Calculated properties

r2SCAN+rVV10 run on amorphous Al78Si17Sr5 oxide (remark: a learned potential made the glass) finished: phonon heat capacity Cv(500 K) in the harmonic approximation = 0.952 J g⁻¹ K⁻¹, phonon heat capacity Cv(600 K) in the harmonic approximation = 1.00 J g⁻¹ K⁻¹